Simulation summary

1. K₂NiO₂ (101) (I4/mmm), terminated by K over O, from the bulk band edges: r2SCAN+U VBM depth below vacuum 3.68 eV
2. Ba₃Se₇Zr₂ (001) (I4/mmm), terminated by Se over Ba, from the bulk band edges: HSE06 VBM depth below vacuum 4.49 eV
3. stannite Cu₂MnSe₄Sn (103) (I4̄2m), terminated by half a layer of Cu over Se and Sn, from the bulk band edges: HSE06 VBM depth below vacuum 5.61 eV
4. GaO₆PtTa (110) (P4₂nm), terminated by 3 O over Pt₂Ga₂Ta₂O₆, from the bulk band edges: r2SCAN VBM depth below vacuum 7.36 eV
5. tetragonal Cr₂CuO₄ (001) (I4₁/amd), terminated by Cr₂O₄ over Cu, from the bulk band edges: r2SCAN VBM depth below vacuum 5.29 eV
6. AgCu₂PS₄ (010) (Pmn2₁), terminated by 2 S over 2 Cu, from the bulk band edges: HSE06 VBM depth below vacuum 5.89 eV
7. CuN₃ (100) (I4₁/amd), terminated by CuN₃ over N, from the bulk band edges: r2SCAN+rVV10 VBM depth below vacuum 4.52 eV
8. Ba₂Sn (100) (Pnma), terminated by Ba over Ba, from the bulk band edges: HSE06 VBM depth below vacuum 1.97 eV